Calculated properties

DFT-r2SCAN run on low-density amorphous structure of InGaZnO4 at 5.24 grams per cubic centimetre, O atom (bonded to 1 In and 2 Ga; 3.70 Å from the defect) at an O vacancy (charge +2; the missing O was bonded to 2 In and 1 Zn; nearest metals In at 2.0 Å, In at 2.1 Å, Zn at 2.3 Å, Ga at 3.1 Å and Zn at 3.2 Å) (remark: such values missed their lab check; a learned potential made the glass; includes a lasting rearrangement of the glass) finished: ¹⁷O quadrupolar coupling constant C_Q = 3.51 MHz, EFG asymmetry parameter η = 0.15
HSE06 on r²SCAN geometries run on amorphous phase of In-Ga-Zn-O with 3:1:1 cation stoichiometry, O atom (bonded to 2 In, 1 Ga and 1 Zn at 1.94 to 2.23 Å), defect-free, quenched sample 3 (remark: such values missed their lab check; a learned potential made the glass) finished: ¹⁷O quadrupolar coupling constant C_Q = 1.74 MHz